{"formula": "reidite (ZrSiO4)", "case": "Sb_Zr center, 1 in 4", "xc": "PBEsol", "remark": "doubtful", "substitution energy [eV]": 7.88}
{"formula": "GaAl4B3N8", "sg": "Cm", "xc": "ωB97X", "theoretical widest gap near the Fermi level [eV]": 11.04, "theoretical gap between filled and empty levels [eV]": 11.04}
{"formula": "rhombohedral Ti2Ru4PtAl3", "sg": "R3m", "case": "Pt_Ru^0 center (site 2 of 4), 30-atom cell, from the pure elements", "xc": "r2SCAN+SOC", "remark": "doubtful: it includes the strain energy of another functional's geometry", "formation energy [eV]": -0.95}
{"formula": "monoclinic Ni2AuCu8", "sg": "C2/m", "xc": "EAM (force field)", "volume [Å³ per atom]": 12.1}
{"formula": "trigonal Mg3Nb6O11", "sg": "P-3m1", "case": "Zn_Mg center (4-fold site), 1 in 6", "xc": "HSE06", "theoretical widest gap near the Fermi level [eV]": 1.222, "theoretical gap between filled and empty levels [eV]": 1.222}
{"formula": "monoclinic SbS2", "sg": "C2/m", "xc": "GW (G₀W₀@r2SCAN)", "theoretical widest gap near the Fermi level [eV]": 1.620, "theoretical gap between filled and empty levels [eV]": 1.620}
{"formula": "CaRhSn2", "sg": "Cmcm", "case": "(001) surface, 7.5 Å film", "xc": "r2SCAN", "surface energy [J/m²]": 0.95}
{"formula": "monoclinic Sr5Ga9", "sg": "C2/m", "xc": "r2SCAN", "density of states within about 0.4 eV of the Fermi level [states/eV per atom]": 0.338}